We ran r2SCAN meta-GGA on the (100) surface of Zr6Pt7Al16 [Fm-3m] (ending in 4 Al over Zr) and found that its work function φ is 4.3 eV.

When the (101) facet of RhAu2Zn3 [P4/mmm] (top layer Zn, then Au) is calculated with r2SCAN meta-GGA, the work function φ is 4.6 eV.

When the (010) facet of CrSn2 [Fddd] (top layer Sn, then Cr2Sn2) is calculated with r2SCAN meta-GGA, the work function φ is 4.2 eV.

We ran r2SCAN meta-GGA on the (100) facet of DyCr4Al8 [I4/mmm] (top layer DyAl4, then Al) and found that its work function φ is 4.3 eV.

When the (001) facet of BaPdSn3 [I4mm] (top layer a half layer of Ba, then Pd) is calculated with r2SCAN meta-GGA, the work function φ is 1.7 eV.

When the (10-11) surface of HfZrN [P3m1] (ending in Zr over N) is calculated with r2SCAN meta-GGA, the work function φ is 3.5 eV.

When the (0001) facet of Bi8Se9 [R-3m] (top layer Se, then Bi, Se, Bi, Se and Bi) is calculated with r²SCAN+rVV10, the work function φ is 4.8 eV.

When the (100) surface of Ru2Ge3 [P-4c2] (ending in Ge over Ge and 2 Ru) is calculated with r2SCAN meta-GGA, the work function φ is 4.8 eV.

We ran r2SCAN meta-GGA on the (0001) facet of SmAuSn [P6_3mc] (top layer Au, then Sn) and found that its work function φ is 4.9 eV.

We ran r2SCAN meta-GGA on the (0001) facet of Zr3Cu4Si2 [P-62m] (top layer Cu3Si2, then Zr3Cu) and found that its work function φ is 4.9 eV.

When the (0001) facet of LuBiO2 [R-3m] (top layer O, then Lu) is calculated with r2SCAN meta-GGA, the work function φ is 7.0 eV.

We ran r2SCAN meta-GGA on the (001) facet of AgGeSiP3 [Cm] (top layer P, then Ge) and found that its work function φ is 5.2 eV.

When the (11-20) surface of TaCrSi [P-62m] (ending in Cr over 2 Ta) is calculated with r2SCAN meta-GGA, the work function φ is 4.3 eV.

We ran r²SCAN+rVV10 on the (101) facet of La4SiAs2 [I-42d] (top layer As, then LaAs) and found that its work function φ is 3.4 eV.

When the (011) surface of Hf3Mn2Ga6 [Pmmn] (ending in 2 Mn over Ga and Ga) is calculated with r2SCAN meta-GGA, the work function φ is 4.1 eV.

We ran r2SCAN meta-GGA on the (001) facet of TaRhGe [Pnma] (top layer Rh, then Ge) and found that its work function φ is 4.4 eV.